compound & case & functional & remark & result \\
\hline
amorphous Al2O3 surface with an OH density of 7.2 nm⁻² & reaction AlMe3 → AlMe2* + Me* (AlMe3 = trimethylaluminium) at a full inhibitor layer of aniline (bound by aniline + OH* → C6H6N* + H2O; 4.5 per nm²), less one molecule per cell,, lateral cell area 1.11 nm², under 10 Pa of gas & transition-state theory on optB88-vdW//r2SCAN+rVV10 & not checked against measurements; one patch of a glass that a learned potential made; the product can fall back, so it assumes a further step that takes 1 s; the slab has a lower form; with estimated vibrations & base-10 logarithm of the per-site net rate in s⁻¹ at 150 °C, assuming no competing reactions -1.6; base-10 logarithm of the per-site net rate in s⁻¹ at 250 °C, assuming no competing reactions -4.0; base-10 logarithm of the per-site net rate in s⁻¹ at 350 °C, assuming no competing reactions -5.9 \\
a-Si3N4 with 4.3 NH2/nm² and 4.3 NH/nm² & reaction N-H* + Ru(EtCp)2 → N-Ru(EtCp)* + EtCpH (Ru(EtCp)2 = bis(ethylcyclopentadienyl)ruthenium) at a full inhibitor layer of butylamine (bound by BuNH2 → C4H11N*; 1.7 per nm²), lateral cell area 1.16 nm², under 10 Pa of gas & transition-state theory on ωB97M-V//r2SCAN+rVV10 & not checked against measurements; an unconfirmed saddle; its edge-sharing tetrahedra may be unusually reactive; one patch of a glass that a learned potential made; the slab has a lower form; with estimated vibrations & base-10 logarithm of the per-site net rate in s⁻¹ at 150 °C, assuming no competing reactions -23.5; base-10 logarithm of the per-site net rate in s⁻¹ at 250 °C, assuming no competing reactions -19.1; base-10 logarithm of the per-site net rate in s⁻¹ at 350 °C, assuming no competing reactions -16.2 \\
bare tungsten(110) & reaction HfCl4 → HfCl4* (between the inhibitors) at a full inhibitor layer of (dimethylamino)trimethylsilane (bound by SiMe3(NMe2) → SiC5H14N* + ½ H2; 2.0 per nm²), lateral cell area 1.48 nm², under 10 Pa of gas & transition-state theory on rev-vdW-DF2//r2SCAN+rVV10 & not checked against measurements; from a constrained structure, not a true saddle; the inhibitors move aside, over an unknown barrier; the top may be a constrained point on the way into the layer; with estimated vibrations & base-10 logarithm of the per-site net rate in s⁻¹ at 150 °C, assuming no competing reactions -3.5; base-10 logarithm of the per-site net rate in s⁻¹ at 250 °C, assuming no competing reactions -2.9; base-10 logarithm of the per-site net rate in s⁻¹ at 350 °C, assuming no competing reactions -3.1 \\
Cu2O(100) with 5.6 bridging OH per nm² (a model of copper's native oxide) & reaction MoOF4 → MoOF3* + F*, 1.43 nm² cell, gas at 10 Pa & transition-state theory on r2SCAN+rVV10 & this method missed its lab check on sticking probabilities; a lower path may exist; an electron probably moves on adsorption; the product can fall back, so it assumes a further step that takes 1 s; with estimated vibrations & base-10 logarithm of the per-site net rate in s⁻¹ at 150 °C, assuming no competing reactions -8.0; base-10 logarithm of the per-site net rate in s⁻¹ at 250 °C, assuming no competing reactions -6.5; base-10 logarithm of the per-site net rate in s⁻¹ at 350 °C, assuming no competing reactions -5.6; base-10 logarithm of the per-site net rate in s⁻¹ at 450 °C, assuming no competing reactions -6.0 \\
amorphous SiO2 surface with an OH density of 4.1 nm⁻² & reaction O-H* + MoCl5 → O-MoCl4* + HCl at a full inhibitor layer of acetic acid (bound by AcOH + OH* → C2H3O2* + H2O; 3.4 per nm²), less one molecule per cell,, lateral cell area 1.45 nm², under 10 Pa of gas & transition-state theory on HSE06-D3(BJ)//r2SCAN+rVV10 & not checked against measurements; one patch of a glass that a learned potential made; the slab has a lower form; with estimated vibrations & base-10 logarithm of the per-site net rate in s⁻¹ at 250 °C, assuming no competing reactions -1.8; base-10 logarithm of the per-site net rate in s⁻¹ at 400 °C, assuming no competing reactions -1.6; base-10 logarithm of the per-site net rate in s⁻¹ at 550 °C, assuming no competing reactions -1.4 \\
amorphous HfO2 surface with an OH density of 6.7 nm⁻² & reaction [C2H5O]* + Hf(NMe2)4 → NMe2* + [C2H5O]Hf(NMe2)3 (Hf(NMe2)4 = tetrakis(dimethylamido)hafnium) at a full inhibitor layer of ethanol (bound by EtOH + OH* → C2H5O* + H2O; 5.9 per nm²), lateral cell area 1.19 nm², under 10 Pa of gas & transition-state theory on r2SCAN+rVV10 & not checked against measurements; from a constrained structure, not a true saddle; one patch of a glass that a learned potential made; with estimated vibrations & base-10 logarithm of the per-site net rate in s⁻¹ at 150 °C, assuming no competing reactions -29.1; base-10 logarithm of the per-site net rate in s⁻¹ at 250 °C, assuming no competing reactions -25.0; base-10 logarithm of the per-site net rate in s⁻¹ at 350 °C, assuming no competing reactions -22.2 \\
bare copper(111) & reaction [C4H9O3P]H* + Hf(NMe2)4 → [C4H9O3P]Hf(NMe2)3* + HNMe2 (Hf(NMe2)4 = tetrakis(dimethylamido)hafnium) at a full inhibitor layer of butylphosphonic acid (bound by BuPO3H2 → PC4H10O3* + ½ H2; 5.4 per nm²), less one molecule per cell,, lateral cell area 1.48 nm², under 10 Pa of gas & transition-state theory on rev-vdW-DF2//r2SCAN+rVV10 & not checked against measurements; the reference layer relaxed to a lower form; with estimated vibrations & base-10 logarithm of the per-site net rate in s⁻¹ at 150 °C, assuming no competing reactions -20.2; base-10 logarithm of the per-site net rate in s⁻¹ at 250 °C, assuming no competing reactions -17.4; base-10 logarithm of the per-site net rate in s⁻¹ at 350 °C, assuming no competing reactions -15.4 \\
bare Ru(0001) & reaction HfCl4 → HfCl3* + Cl* at a full inhibitor layer of trimethylamine (bound by NMe3 → C3H8N* + ½ H2; 3.2 per nm²), 1.57 nm² cell, gas at 10 Pa & transition-state theory on rev-vdW-DF2//r2SCAN+rVV10 & not checked against measurements; from a constrained structure, not a true saddle; the inhibitors move aside, over an unknown barrier; the top may be a constrained point on the way into the layer; with estimated vibrations & base-10 logarithm of the per-site net rate in s⁻¹ at 150 °C, assuming no competing reactions 0.4; base-10 logarithm of the per-site net rate in s⁻¹ at 250 °C, assuming no competing reactions 0.2; base-10 logarithm of the per-site net rate in s⁻¹ at 350 °C, assuming no competing reactions -1.1 \\